First-principles data

tetragonal Bi2SrZn (space group I4/mmm, #139) | r²SCAN | bulk modulus: 37 GPa
monoclinic MoN6Sc5 (space group C2/m, #12) | r²SCAN | bulk modulus: 224 GPa
tetragonal FeO6Ta2 (space group P4_2/mnm, #136) | r²SCAN | bulk modulus: 206 GPa
rhombohedral Mg2MnO6W (space group R3, #146) | r2SCAN+U | bulk modulus: 148 GPa
Mn2SiO4 (space group Pnma) | r²SCAN | bulk modulus: 130 GPa; vs observed: bulk modulus 128.8 GPa (olivine, single crystal, 298 K, adiabatic, Hill average of single-crystal constants, resonance)
orthorhombic In3ZnZr2 (space group Cmmm, #65) | r2SCAN+rVV10 | bulk modulus: 99 GPa
monoclinic Ca3Ga2P4 (space group C2/c, #15) | r2SCAN+rVV10 | bulk modulus: 62 GPa
orthorhombic perovskite BaS3Zr | r2SCAN+rVV10 | bulk modulus: 79 GPa
Nd(HCO2)(SO4)·H2O (space group P41) | r2SCAN+rVV10 | bulk modulus: 46 GPa
tetragonal Al2TiZn (space group P4/mmm, #123) | r2SCAN+rVV10 | bulk modulus: 119 GPa
trigonal Cu8In (space group P-31m, #162) | r²SCAN | bulk modulus: 144 GPa
tetragonal La4Se3Tl (space group I4/mmm, #139) | r²SCAN | bulk modulus: 63 GPa
Ca3SnSe4 (space group P4/mmm) | r²SCAN | bulk modulus: 52 GPa
tetragonal RhSc4 (space group I4/m, #87) | r2SCAN+rVV10 | bulk modulus: 71 GPa
cubic CaNd6Se8 (space group Fm-3m, #225) | r²SCAN | bulk modulus: 67 GPa
tetragonal ordered Mg0.25Cd0.25Zn0.5S (space group I-42m, #121) | r2SCAN+rVV10 | bulk modulus: 71 GPa